Compound, Space group, Case, Method, Remark, Result
(111)-oriented Ni surface, -, 4.0 Å thick layer, PBE, -, net spin moment 0.72 μB/atom
Mo₂S₃Se, #8, "2D sheet, N = 2 layers", SCAN, doubtful, electron affinity (EA) 4.78 eV
TaGe₂, -, "(0001) slab, ~9 Å thick, outermost Ta replaced by V", PBEsol, -, net spin moment 0.29 μB/atom
BiSbTe₃, #160, "Zn_Sb, 1 of 7 replaced", PBE+D3(BJ), -, "lattice constant a 4.296 angstrom; unit cell dimension c 30.03 angstrom; ⟨d_NN⟩ (dopant site, 6-fold coordination) 2.958 angstrom; change in average atomic volume -1.499 %"